Calculated properties

Task: estimate the ωB97X-D3(BJ) result for the gas-phase silylation reaction AlCl3 + SiH2Cl2 → Al(SiHCl2)Cl2 + HCl.
Answer: Al-Cl distance (reacting bond in the first reactant) 2.07 Å, Al-Cl Mayer bond order (reacting bond in the first reactant) 1.27, Hirshfeld charge on the Al in the first reactant 0.54 e, H-Si distance (reacting bond in the second reactant) 1.47 Å and H-Si Mayer bond order (reacting bond in the second reactant) 0.94

Task: estimate the ωB97X-D3(BJ) result for an intermediate of the gas-phase ligand exchange AlCl3 + Al(N(CH3)2)3 → Al(N(CH3)2)Cl2 + Al(N(CH3)2)2Cl (singlet, with both the old and the new bonds).
Answer: Al-Cl distance (bond that the reaction forms) 2.33 Å and Al-Cl Mayer bond order (bond that the reaction forms) 0.56

Q: What does ωB97X-D3(BJ) give for the reactant-complex minimum on the gas-phase potential energy surface for the protolysis AlCl3 + (CH3)2NNH2 → Al(CH3N(CH3)NH)Cl2 + HCl (singlet)?
A: The Al-Cl distance (bond that the reaction breaks) is 2.12 Å, the Al-Cl Mayer bond order (bond that the reaction breaks) is 1.11, the H-N distance (bond that the reaction breaks) is 1.02 Å, the H-N Mayer bond order (bond that the reaction breaks) is 0.96, the Al-N distance (bond that the reaction forms) is 1.99 Å and the Al-N Mayer bond order (bond that the reaction forms) is 0.68.

Q: What does ωB97X-D3(BJ) give for the complex of WH(O)Cl3 with Al(CH3)2Cl formed when WOCl4 and AlH(CH3)2 exchange ligands in the gas phase (singlet)?
A: The Al-Cl distance (bond that the reaction forms) is 2.25 Å and the Al-Cl Mayer bond order (bond that the reaction forms) is 0.70.

Task: estimate the ωB97X-D3(BJ) result for the reactant complex of the gas-phase ligand exchange AlCl3 + AlH(CH3)2 → AlHCl2 + Al(CH3)2Cl (singlet).
Answer: Al-Cl distance (bond that the reaction breaks) 2.24 Å, Al-Cl Mayer bond order (bond that the reaction breaks) 0.73, Al-H distance (bond that the reaction breaks) 1.57 Å, Al-H Mayer bond order (bond that the reaction breaks) 0.96, Al-H distance (bond that the reaction forms) 3.87 Å and Al-H Mayer bond order (bond that the reaction forms) 0.00

Q: What does ωB97X-D3(BJ) give for the metathesis reaction MoOCl4 + AlH(CH3)2 → MoH(O)Cl3 + Al(CH3)2Cl in the gas phase?
A: The Al-Cl distance (new bond in the second product) is 2.11 Å, the Al-Cl Mayer bond order (new bond in the second product) is 1.14 and the Hirshfeld charge on the Al in the second product is 0.58 e.

Task: estimate the ωB97X-D3(BJ) result for the metathesis reaction AlCl3 + SiH2I2 → AlCl2I + SiH2ClI in the gas phase.
Answer: Al-Cl distance (reacting bond in the first reactant) 2.07 Å, Al-Cl Mayer bond order (reacting bond in the first reactant) 1.27, Hirshfeld charge on the Al in the first reactant 0.54 e, Si-I distance (reacting bond in the second reactant) 2.41 Å, Si-I Mayer bond order (reacting bond in the second reactant) 1.18 and Hirshfeld charge on the Si in the second reactant 0.24 e

Task: estimate the ωB97X-D3(BJ) result for the TiCl4 + Al(C2H5)3 → Ti(C2H5)Cl3 + Al(C2H5)2Cl ligand-exchange transition state in the gas phase (singlet path, step 2 of 2).
Answer: Al-Cl distance (bond that the reaction forms) 2.16 Å and Al-Cl Mayer bond order (bond that the reaction forms) 0.92

Task: estimate the ωB97X-D3(BJ) result for the initial complex formed by AlCl3 and SiH2Cl2 en route to Al(SiHCl2)Cl2 and HCl via gas-phase silylation (singlet).
Answer: Al-Cl distance (bond that the reaction breaks) 2.11 Å, Al-Cl Mayer bond order (bond that the reaction breaks) 1.11, H-Si distance (bond that the reaction breaks) 1.47 Å, H-Si Mayer bond order (bond that the reaction breaks) 0.94, Al-Si distance (bond that the reaction forms) 3.42 Å and Al-Si Mayer bond order (bond that the reaction forms) 0.02

Task: estimate the ωB97X-D3(BJ) result for the reactant adduct in the vapor-phase protolysis step Al(CH3)2Cl + N2H4 → Al(NH2NH)(CH3)2 + HCl (singlet).
Answer: Al-Cl distance (bond that the reaction breaks) 2.17 Å, Al-Cl Mayer bond order (bond that the reaction breaks) 0.98, H-N distance (bond that the reaction breaks) 1.02 Å, H-N Mayer bond order (bond that the reaction breaks) 0.98, Al-N distance (bond that the reaction forms) 2.06 Å and Al-N Mayer bond order (bond that the reaction forms) 0.55

Task: estimate the ωB97X-D3(BJ) result for the reactant complex of the gas-phase protolysis AlCl3 + HI → AlCl2I + HCl (singlet).
Answer: Al-Cl distance (bond that the reaction breaks) 2.09 Å, Al-Cl Mayer bond order (bond that the reaction breaks) 1.20, H-I distance (bond that the reaction breaks) 1.61 Å, H-I Mayer bond order (bond that the reaction breaks) 0.96, Al-I distance (bond that the reaction forms) 2.77 Å and Al-I Mayer bond order (bond that the reaction forms) 0.46

Q: What does ωB97X-D3(BJ) give for the gas-phase ZrCl4···Al(CH3)3 adduct formed prior to ligand exchange to Zr(CH3)Cl3 and Al(CH3)2Cl (singlet)?
A: The Al-Cl distance (bond that the reaction forms) is 2.25 Å and the Al-Cl Mayer bond order (bond that the reaction forms) is 0.69.

Task: estimate the ωB97X-D3(BJ) result for the SiCl(CH3)3 + AlH3 → SiH(CH3)3 + AlH2Cl ligand-exchange transition state in the gas phase (singlet path).
Answer: Al-Cl distance (forming bond) 2.24 Å and Al-Cl Mayer bond order (forming bond) 0.70

Q: What does ωB97X-D3(BJ) give for gaseous AlCl(OH)⁻ (singlet, anion of: chloro(hydroxo)aluminium)?
A: The Al-Cl distance is 2.346 Å, the Al-O distance is 1.772 Å and the Cl-Al-O angle is 96 degrees.

Q: What does ωB97X-D3(BJ) give for gaseous AlCl(NEtMe) (name: chloro(ethylmethylamido)aluminium)?
A: The Al-Cl distance is 2.123 Å, the Al-N distance is 1.782 Å and the Cl-Al-N angle is 116 degrees.

Task: estimate the ωB97X-D3(BJ) result for the complex of WO2(CH3)Cl with Al(CH3)2Cl formed when WO2Cl2 and Al(CH3)3 exchange ligands in the gas phase (singlet).
Answer: Al-Cl distance (bond that the reaction forms) 2.34 Å and Al-Cl Mayer bond order (bond that the reaction forms) 0.54

Q: What does ωB97X-D3(BJ) give for an intermediate of the gas-phase ligand exchange TaCl5 + Al(CH3)3 → Ta(CH3)Cl4 + Al(CH3)2Cl (singlet, with both the old and the new bonds)?
A: The Al-Cl distance (bond that the reaction forms) is 2.25 Å and the Al-Cl Mayer bond order (bond that the reaction forms) is 0.62.

Task: estimate the ωB97X-D3(BJ) result for the complex of SnHCl3 with AlH2Cl formed when SnCl4 and AlH3 exchange ligands in the gas phase (singlet).
Answer: Al-Cl distance (bond that the reaction forms) 2.18 Å and Al-Cl Mayer bond order (bond that the reaction forms) 0.87

Q: What does ωB97X-D3(BJ) give for the product complex of the gas-phase ligand exchange SiCl4 + Al(C2H5)3 → SiCl3CH2CH3 + Al(C2H5)2Cl (singlet)?
A: The Al-Cl distance (bond that the reaction forms) is 2.14 Å and the Al-Cl Mayer bond order (bond that the reaction forms) is 1.03.

Q: What does ωB97X-D3(BJ) give for the gas-phase SiH2Cl2···AlI3 adduct formed prior to ligand exchange to SiH2ClI and AlClI2 (singlet)?
A: The Al-Cl distance (bond that the reaction forms) is 2.44 Å and the Al-Cl Mayer bond order (bond that the reaction forms) is 0.46.

Q: What does ωB97X-D3(BJ) give for the complex of SnCl3I with AlClI2 formed when SnCl4 and AlI3 exchange ligands in the gas phase (singlet)?
A: The Al-Cl distance (bond that the reaction forms) is 2.15 Å and the Al-Cl Mayer bond order (bond that the reaction forms) is 0.96.

Q: What does ωB97X-D3(BJ) give for gaseous AlCl(NMe2)2⁻ (doublet, anion of: chlorobis(dimethylamido)aluminium)?
A: The Al-Cl distance is 2.241 Å, the Al-N distance (center to ligand) is 1.843 Å, the smallest Cl-Al-N angle is 105 degrees, the largest Cl-Al-N angle is 112 degrees and the N-Al-N angle is 107 degrees.

Q: What does ωB97X-D3(BJ) give for the transition state of the gas-phase ligand exchange SiCl4 + Al(CH3)3 → SiCl3CH3 + Al(CH3)2Cl (singlet path)?
A: The Al-Cl distance (forming bond) is 2.35 Å and the Al-Cl Mayer bond order (forming bond) is 0.47.

Task: estimate the ωB97X-D3(BJ) result for the transition state of the gas-phase ligand exchange BCl3 + Al(C2H5)3 → BCl2CH2CH3 + Al(C2H5)2Cl (singlet path).
Answer: Al-Cl distance (forming bond) 2.49 Å and Al-Cl Mayer bond order (forming bond) 0.33